Relaxed structures from a DFT study of the gas-phase silylation Cu(iPr-amd) + SiHCl3 → Cu(SiCl3) + HiPr-amd; HiPr-amd: N,N'-diisopropylacetamidine, iPr-amd: N,N'-diisopropylacetamidinate

They can include metastable forms and fragments. Learned potentials proposed many of the starting structures.

The products' complex (8 C, 3 Cl, 1 Cu, 18 H, 2 N and 1 Si atoms, singlet), relaxed in ωB97X-D3(BJ):
33
pbc="F F F"
Cu -0.705 1.317 -0.22
C 0.505 -2.542 1.385
H -0.303 -3.227 1.091
H 0.4 -2.332 2.459
H 1.463 -3.055 1.229
C 0.435 -1.261 0.581
N -0.562 -0.436 0.636
C -1.695 -0.69 1.543
H -1.7 -1.742 1.868
C -1.563 0.204 2.776
H -1.556 1.265 2.476
H -0.625 0 3.316
H -2.406 0.047 3.468
C -3.001 -0.431 0.794
H -3.067 0.624 0.476
H -3.071 -1.061 -0.105
H -3.868 -0.644 1.44
N 1.515 -1.041 -0.202
C 1.731 0.067 -1.135
H 1.419 0.998 -0.627
C 3.225 0.186 -1.414
H 3.607 -0.721 -1.914
H 3.409 1.042 -2.079
H 3.793 0.344 -0.484
C 0.918 -0.107 -2.417
H -0.153 -0.246 -2.2
H 1.272 -0.988 -2.977
H 1.02 0.783 -3.055
Cl 1.206 3.756 -1.989
Si -0.716 3.284 -1.277
H 2.214 -1.763 -0.203
Cl -1.266 4.997 -0.233
Cl -1.875 3.373 -3.009

The reactants' complex (8 C, 3 Cl, 1 Cu, 18 H, 2 N and 1 Si atoms, singlet), relaxed in ωB97X-D3(BJ):
33
pbc="F F F"
Cu 1.269 -0.303 0.757
C -1.867 0.327 -1.49
H -1.794 -0.153 -2.473
H -2.766 -0.054 -0.982
H -2.002 1.408 -1.637
C -0.648 0.059 -0.641
N 0.359 -0.73 -0.987
C 0.401 -1.571 -2.167
H -0.022 -1.03 -3.036
C 1.862 -1.879 -2.487
H 2.428 -0.949 -2.646
H 1.952 -2.505 -3.389
H 2.325 -2.419 -1.645
C -0.405 -2.859 -1.962
H -1.462 -2.635 -1.751
H -0.362 -3.508 -2.853
H -0.001 -3.419 -1.103
N -0.474 0.6 0.564
C -1.329 1.63 1.123
H -2.358 1.504 0.738
C -1.385 1.476 2.642
H -2.062 2.22 3.09
H -0.384 1.619 3.077
H -1.735 0.469 2.918
C -0.837 3.027 0.728
H -1.483 3.816 1.147
H 0.188 3.181 1.103
H -0.814 3.145 -0.367
Cl 4.396 -0.697 3.177
Si 2.535 -0.06 2.637
H 2.636 -0.829 1.193
Cl 1.243 -0.848 3.989
Cl 2.597 1.969 2.731
